- clean (110) surface of RuAl, S atom (in F3S; bonded to 3 F, and to Ru of the surface) of reacted SF6 (split into F3S (on Ru), 2 × F (on Al and Ru) and F (on Al)), 1.00 nm⁻² coverage: RPBE ΔSCF on r2SCAN+rVV10 geometries (remark: its lab check passed, but had no case like this; other products may be lower) BE(S 2p3/2) relative to the Fermi edge with single-line experimental calibration 166.89 eV
- Mo(110), with half a layer of O in threefold hollows (2×1), S atom (bonded to 3 O and C) of intact adsorbed MeSO3H, coverage 0.89 per nm²: r2SCAN ΔSCF on r2SCAN+rVV10 geometries (remark: its lab check passed, but had no case like this; at best metastable, as a reacted form is lower) BE(S 2p3/2) relative to the Fermi edge with single-line experimental calibration 168.64 eV
- bare, unpassivated amorphous Al2O3, S atom (in SH; bonded to H, and to Al of the surface) of reacted H2S (split into SH (on Al) and H (on O)), 0.90 nm⁻² coverage: r2SCAN ΔSCF on r2SCAN+rVV10 geometries (remark: its lab check passed, but had no case like this; one small patch, and a learned potential made the glass; other products may be lower) E_B(S 2p3/2) (adsorbate-free surface E_vac = 0, calibrated to one experimental line) 167.66 eV
- bare Ru(0001), S atom (bonded to 4 F, and to 2 Ru of the surface) of intact adsorbed SF4, coverage 0.99 per nm²: PBEsol ΔSCF on r2SCAN+rVV10 geometries (remark: its lab check passed, but had no case like this; at best metastable, as a reacted form is lower) BE(S 2p3/2) relative to the Fermi edge with single-line experimental calibration 166.26 eV
- bare Rh(111) surface, S atom (in C4H4S; bonded to C, and to 2 Rh of the surface) of reacted thiophene (rearranged), 1.01 nm⁻² coverage: PBEsol ΔSCF on r2SCAN+rVV10 geometries (remark: its lab check passed, but had no case like this; other products may be lower) BE(S 2p3/2) relative to the Fermi edge with single-line experimental calibration 162.51 eV
- bare Si(100), with buckled dimers (p(2×2)), S atom (in SH; bonded to H, and to Si of the surface) of reacted H2S (split into SH (on Si) and H (on Si)), coverage 0.85 per nm²: PBEsol ΔSCF on r2SCAN+rVV10 geometries (remark: its lab check passed, but had no case like this; other products may be lower) E_B(S 2p3/2) (adsorbate-free surface E_vac = 0, calibrated to one experimental line) 167.14 eV
- amorphous SiO2 with 4.1 OH groups/nm², S atom (in a molecule with no bond to the surface; bonded to 3 O and C) of intact adsorbed MeSO3H, 0.69 nm⁻² coverage: r2SCAN ΔSCF on r2SCAN+rVV10 geometries (remark: its lab check passed, but had no case like this; one small patch, and a learned potential made the glass; the surface is metastable, as it has a lower form) E_B(S 2p3/2) (adsorbate-free surface E_vac = 0, calibrated to one experimental line) 174.30 eV